DFT results

transition-state theory on r²SCAN+rVV10 (no better than guessing on published processes) predicts that the initial uptake of TiCl4 after the inhibitor bis(dimethylamino)dimethylsilane (100 Pa; a full layer wherever it stays) on bare TiN(100) versus amorphous SiO2 with 4.1 OH per nm² (precursor at 10 Pa) (remark: this method missed its lab check on sticking probabilities; first steps on ideal surfaces, not a film's selectivity; one patch of a glass that a learned potential made; the slab has a lower form; this approach missed its lab check on selectivity; uptake on SiO2 may be too high; uptake on TiN(100) may be too high) has a log10 of the uptake rate on TiN(100) over that on SiO2 (150 °C) of 3.2, a log10 of the uptake rate on TiN(100) over that on SiO2 (250 °C) of 3.5 and a log10 of the uptake rate on TiN(100) over that on SiO2 (350 °C) of 3.6.